DFT results

According to DFT-PBEsol, Ta(110) with 25% of its top-layer atoms replaced by Mn (remark: the clean slab's structure differs between functionals; the added element's arrangement is assumed) has a d-band centre of top-layer Mn relative to the Fermi level of -0.12 eV and a d-band centre of top-layer Ta relative to the Fermi level of 1.07 eV.